When a substitutional Zn impurity at the B site in cubic BP is calculated with r²SCAN (remark: this charge state isn't settled), the on-site magnetic moment of Zn in the 0 charge state, integrated over the PAW sphere is 0.09 Bohr magnetons.